Task: estimate the RPBE result for an ordered alloy with Mg substituting for 1 of 16 Mo atoms in Mo (molybdenum) in Im-3m, No. 229 (Mo15Mg (Pm-3m), neutral cell, [100] uniaxial tension with lateral and shear stresses relaxed).
Answer: true tensile stress (at 1% tensile strain) 3.07 GPa, true tensile stress (at 2.5% tensile strain) 7.30 GPa, true tensile stress (at 5% tensile strain) 13.4 GPa, true tensile stress (at 7.5% tensile strain) 18.1 GPa, true tensile stress (at 10% tensile strain) 21.6 GPa and true tensile stress (at 12.5% tensile strain) 23.1 GPa